Simulation summary

tetragonal Sc5AuGa4 (P4/mmm, #123) was studied in DFT-r2SCAN, where its resistivity × MFP, worst axis equals 64.0 ×10⁻¹⁶ Ω m².
Within DFT-r2SCAN, hexagonal HfN (P63/mmc, #194) is found to have a resistivity × MFP, worst axis of 28.7 ×10⁻¹⁶ Ω m².
monoclinic HfZr2NiPd3As4 (Pm, #6) was studied in DFT-r2SCAN, where its resistivity × MFP, worst axis equals 237 ×10⁻¹⁶ Ω m².
orthorhombic HfNi2Cu (Pmmn, #59) was studied in DFT-r2SCAN, where its resistivity × MFP, worst axis equals 20.4 ×10⁻¹⁶ Ω m².
Within DFT-r2SCAN, Ti6Ga2Al (P-62m) is found to have a resistivity × MFP, worst axis of 42.7 ×10⁻¹⁶ Ω m².
SrAg2Au3 (Cmcm) was studied in DFT-r2SCAN, where its resistivity × MFP, worst axis equals 27.5 ×10⁻¹⁶ Ω m².
rhombohedral Hf2Rh3In2 (R-3m, #166) was studied in DFT-r2SCAN, where its resistivity × MFP, worst axis equals 27.2 ×10⁻¹⁶ Ω m².
monoclinic Sr2Ag7Al3 (P2/m, #10) was studied in DFT-r2SCAN, where its resistivity × MFP, worst axis equals 19.0 ×10⁻¹⁶ Ω m².
monoclinic Zr8C4O3 (C2/m, #12) was studied in DFT-r2SCAN, where its resistivity × MFP, worst axis equals 25.3 ×10⁻¹⁶ Ω m².
Within DFT-r2SCAN, tetragonal Hf5Mn4Pt (P4/mmm, #123) is found to have a resistivity × MFP, worst axis of 62.1 ×10⁻¹⁶ Ω m².
tetragonal YScZn (I4mm, #107) was studied in DFT-r2SCAN, where its resistivity × MFP, worst axis equals 29.5 ×10⁻¹⁶ Ω m².
tetragonal NbCo8 (I4/mmm, #139) was studied in DFT-r2SCAN, where its resistivity × MFP, worst axis equals 13.1 ×10⁻¹⁶ Ω m² and its spin polarisation of the current equals -12 %.
orthorhombic Pd2Cu2P (Ccc2, #37) was studied in DFT-r2SCAN, where its resistivity × MFP, worst axis equals 38.0 ×10⁻¹⁶ Ω m².
Within DFT-r2SCAN, Gd3Ni2Rh2Si4 (Immm) is found to have a resistivity × MFP, worst axis of 28.4 ×10⁻¹⁶ Ω m².
Within DFT-r2SCAN, tetragonal CrNi2Pd (P4/mmm, #123) is found to have a resistivity × MFP, worst axis of 14.8 ×10⁻¹⁶ Ω m² and a spin polarisation of the current of -24 %.
Sc3RhZn3Ge2 (P-62m) was studied in DFT-r2SCAN, where its resistivity × MFP, worst axis equals 20.6 ×10⁻¹⁶ Ω m².
Pt5SnGe (P4/mmm) was studied in DFT-r2SCAN, where its resistivity × MFP, worst axis equals 44.2 ×10⁻¹⁶ Ω m².
orthorhombic K2NiCrSe4 (Fddd, #70) was studied in r2SCAN+rVV10, where its resistivity × MFP, worst axis equals 507 ×10⁻¹⁶ Ω m² and its spin polarisation of the current equals 100 %.
BaIn8 (I4/mmm) was studied in DFT-r2SCAN, where its resistivity × MFP, worst axis equals 20.5 ×10⁻¹⁶ Ω m².
Within DFT-r2SCAN, SrMgIr (Pnma) is found to have a resistivity × MFP, worst axis of 27.8 ×10⁻¹⁶ Ω m².
Within r2SCAN+rVV10, orthorhombic La2GaSe (Cmcm, #63) is found to have a resistivity × MFP, worst axis of 45.9 ×10⁻¹⁶ Ω m².
Within DFT-r2SCAN, monoclinic Ca2Ni2Ga (C2/c, #15) is found to have a resistivity × MFP, worst axis of 52.5 ×10⁻¹⁶ Ω m².
SnTa3S8 (P63mc) was studied in DFT-r2SCAN, where its resistivity × MFP, worst axis equals 134 ×10⁻¹⁶ Ω m².
tetragonal La2PtAu3Sn4 (P-4m2, #115) was studied in DFT-r2SCAN, where its resistivity × MFP, worst axis equals 30.1 ×10⁻¹⁶ Ω m².
La3Sn (I4/mmm) was studied in DFT-r2SCAN, where its resistivity × MFP, worst axis equals 20.3 ×10⁻¹⁶ Ω m².
rhombohedral Cu3Rh3Se8 (R-3m, #166) was studied in DFT-r2SCAN, where its resistivity × MFP, worst axis equals 32.5 ×10⁻¹⁶ Ω m².
MgZn2-type KAu2 was studied in DFT-r2SCAN, where its resistivity × MFP, worst axis equals 20.9 ×10⁻¹⁶ Ω m².
monoclinic IrIn3Sn (C2/m, #12) was studied in DFT-r2SCAN, where its resistivity × MFP, worst axis equals 22.3 ×10⁻¹⁶ Ω m².
Within DFT-r2SCAN, monoclinic CuInGa3 (P21/m, #11) is found to have a resistivity × MFP, worst axis of 14.5 ×10⁻¹⁶ Ω m².
tetragonal Sc10Ge4N3 (I4/mmm, #139) was studied in DFT-r2SCAN, where its resistivity × MFP, worst axis equals 39.4 ×10⁻¹⁶ Ω m².
orthorhombic Pd3Ag (Imm2, #44) was studied in DFT-r2SCAN, where its resistivity × MFP, worst axis equals 11.4 ×10⁻¹⁶ Ω m² and its spin polarisation of the current equals 10 %.
Within DFT-r2SCAN, tetragonal Ti9ZnAl2 (P4/mmm, #123) is found to have a resistivity × MFP, worst axis of 20.6 ×10⁻¹⁶ Ω m².